Computed values

Crystal & Case & Theory & Remark & Energy change on dissociation at 0 K [eV] \\
\hline
the gas-phase dissociation RhCp(CO)(CNMe)⁺ → Rh(CO)(CNMe) + Cp⁺ & CNMe: methyl isocyanide & ωB97M-V//ωB97X-D3(BJ) & not checked against measurements & 5.27 \\